θ-Al2O3 (C2/m), Ga on Al's site next to Hf on Al's site, charge 0, spin 1/2, on the Al site with 4 O at a mean 1.77 Å and the Al site with 6 O at a mean 1.93 Å, about C1 symmetry, nucleus: Al with 6 O at 1.80 to 2.01 Å, 4.42 Å from the atom with the most spin
functional: HSE06
remark: this charge is never the stable one
²⁷Al quadrupolar coupling constant: -6.95 MHz
asymmetry parameter of the electric-field-gradient (EFG) tensor: 0.62
Voronoi spin population of the atom: 0.008 electrons
s-orbital spin population in the atom's PAW sphere: 0.004 electrons
p-orbital spin population in the atom's PAW sphere: 0.003 electrons
atomic d spin population ρ$_{d}$ (PAW sphere): 0.001 electrons